Computed values

ZnInAsTe (No. 160) by HSE06 with spin-orbit coupling where it matters, at 300 K → valence-band DOS effective mass m_d* from HSE06 0.64 m0
AgGa2AsSe2 (No. 119) by HSE06 with spin-orbit coupling where it matters, at 300 K → valence-band DOS effective mass m_d* from HSE06 0.41 m0
Ca3CdO4 (Cmmm) by HSE06 with spin-orbit coupling where it matters, at 300 K → valence-band DOS effective mass m_d* from HSE06 5.15 m0
NbO(AsO4) (No. 85), carriers: holes by HSE06 with spin-orbit coupling where it matters, at 300 K → valence-band DOS effective mass m_d* from HSE06 8.41 m0